Simulation summary

According to r²SCAN, quasi-harmonic to first order, hexagonal LaNiP (space group P6_3/mmc) has a mean linear thermal expansion at 300 K by r2SCAN of 10.3 10⁻⁶/K, a mean linear thermal expansion from 300 to 1000 K by r2SCAN of 11.0 10⁻⁶/K, a mean Grüneisen parameter at 300 K by r2SCAN of 1.654 and a thermal pressure coefficient at 300 K by r2SCAN of 3.38 MPa/K.
At the r²SCAN+rVV10, quasi-harmonic to first order level, lanthanum hafnate pyrochlore shows a mean linear thermal expansion at 300 K by r2SCAN of 8.2 10⁻⁶/K, a mean linear thermal expansion from 300 to 1000 K by r2SCAN of 9.2 10⁻⁶/K, a mean Grüneisen parameter at 300 K by r2SCAN of 1.83 and a thermal pressure coefficient at 300 K by r2SCAN of 4.33 MPa/K. As measured, La2Hf2O7 (Fd-3m) has a linear thermal expansion coefficient of 8.76 10⁻⁶/K.
According to r²SCAN, quasi-harmonic to first order, triclinic Cs2Li2GeO4 (space group P-1) has a mean linear thermal expansion at 300 K by r2SCAN of 18.7 10⁻⁶/K, a mean Grüneisen parameter at 300 K by r2SCAN of 0.97, a thermal pressure coefficient at 300 K by r2SCAN of 1.90 MPa/K, a thermal expansion along a at 300 K by r2SCAN of 23.1 10⁻⁶/K, a thermal expansion along b at 300 K by r2SCAN of 27.3 10⁻⁶/K and a thermal expansion along c at 300 K by r2SCAN of 5.8 10⁻⁶/K.
At the r²SCAN, quasi-harmonic to first order level, tetragonal ErNiRh2B (space group P4/mmm) shows a mean linear thermal expansion at 300 K by r2SCAN of 8.4 10⁻⁶/K, a mean linear thermal expansion from 300 to 1000 K by r2SCAN of 9.2 10⁻⁶/K, a mean Grüneisen parameter at 300 K by r2SCAN of 1.79 and a thermal pressure coefficient at 300 K by r2SCAN of 4.75 MPa/K.
At the r²SCAN, quasi-harmonic to first order level, tetragonal Sc2CuGa8 (space group P4/mmm) shows a mean linear thermal expansion at 300 K by r2SCAN of 18.1 10⁻⁶/K, a mean Grüneisen parameter at 300 K by r2SCAN of 1.87 and a thermal pressure coefficient at 300 K by r2SCAN of 4.45 MPa/K.
At the r²SCAN, quasi-harmonic to first order level, Heusler Co2MnGa (space group Fm-3m) shows a mean linear thermal expansion at 300 K by r2SCAN of 13.47 10⁻⁶/K, a mean linear thermal expansion from 300 to 1000 K by r2SCAN of 15.1 10⁻⁶/K, a mean Grüneisen parameter at 300 K by r2SCAN of 2.04 and a thermal pressure coefficient at 300 K by r2SCAN of 6.82 MPa/K.
According to r²SCAN+rVV10, quasi-harmonic to first order, InGaS3 (space group Cmc21) has a mean linear thermal expansion at 300 K by r2SCAN of 9.8 10⁻⁶/K, a mean linear thermal expansion from 300 to 1000 K by r2SCAN of 10.4 10⁻⁶/K, a mean Grüneisen parameter at 300 K by r2SCAN of 0.55 and a thermal pressure coefficient at 300 K by r2SCAN of 0.92 MPa/K.
According to r²SCAN, quasi-harmonic to first order, Sr6ZrO8 (space group Fm-3m) has a mean linear thermal expansion at 300 K by r2SCAN of 10.8 10⁻⁶/K, a mean linear thermal expansion from 300 to 1000 K by r2SCAN of 11.8 10⁻⁶/K, a mean Grüneisen parameter at 300 K by r2SCAN of 1.44 and a thermal pressure coefficient at 300 K by r2SCAN of 2.95 MPa/K.